Crystal & Space group & Case & Functional & Remark & Result & observed \\
\hline
rhombohedral C$_5$PbSi$_4$ & R3m, rhombohedral & - & PBE+D3 & doubtful: the gap is so narrow that the bands may be inverted & reciprocal of the direction-averaged inverse hole effective mass 0.631 m_e & - \\
nitratine (nitrate of soda) & R-3c, rhombohedral & - & GGA-PBEsol & doubtful & reciprocal of the direction-averaged inverse hole effective mass 6.824 m_e & - \\
trigonal ordered Mg$_{0.5}$Zn$_{0.5}$O & P-3m1, trigonal & +1.2% strain applied along the [11-20] axis & GGA-PBEsol & - & reciprocal of the direction-averaged inverse hole effective mass 1.247 m_e; ΔE vs. the undeformed cell 1.009 meV per atom; uniaxial tensile stress (negative in compression) 2.837 GPa & - \\
orthorhombic CdLi$_2$O$_4$Si & C222$_1$, orthorhombic & +1.5% strain applied along the [001] axis & GGA-PBE & doubtful & reciprocal of the direction-averaged inverse hole effective mass 3.040 m_e & - \\
low cristobalite (silicon(IV) oxide) & - & 2.5 GPa & GGA-PBEsol & doubtful & reciprocal of the direction-averaged inverse hole effective mass 2.015 m_e & - \\
monoclinic GeN$_4$Si$_2$ & P2$_1$/m, monoclinic & under biaxial strain of +1% in the (001) plane & GFN1-xTB (tight binding) & - & reciprocal of the direction-averaged inverse hole effective mass 2.084 m_e; ΔE vs. the undeformed cell 2.192 meV per atom; ⟨σ$_∥$⟩ (tension positive) 2.977 GPa & - \\
orthorhombic ClKO$_3$ & Pnma, orthorhombic & +4.5% [001]/[100] shear strain & r²SCAN & doubtful & reciprocal of the direction-averaged inverse hole effective mass 8.973 m_e & - \\
trigonal Ba$_4$Nb$_2$O$_9$ & P-3m1, trigonal & - & SCAN & doubtful & reciprocal of the direction-averaged inverse hole effective mass 2.253 m_e & - \\
monoclinic S$_{10}$Ta$_3$V & Pm, monoclinic & - & vdW-DF-C09 & - & reciprocal of the direction-averaged inverse hole effective mass 1.313 m_e & - \\
trigonal ordered In0.5Al0.25Ga0.25N & #156 & under uniaxial strain of -1.6% in the [11-20] direction & GGA-PBEsol & - & reciprocal of the direction-averaged inverse hole effective mass 0.257 m_e; ΔE vs. the undeformed cell 2.231 meV per atom; uniaxial tensile stress (negative in compression) -3.316 GPa & - \\
anatase TiO2 & I41/amd & +1% biaxial strain in the (110) plane & GGA-PBEsol & doubtful & reciprocal of the direction-averaged inverse hole effective mass 1.423 m_e & unstrained TiO2 (anatase, I41/amd): hole mass 0.8 m_e (298 K) \\
Li2BiNbO6 & Amm2 & +3% uniaxial strain along [010], other dimensions held & LAK & - & reciprocal of the direction-averaged inverse hole effective mass 3.081 m_e & - \\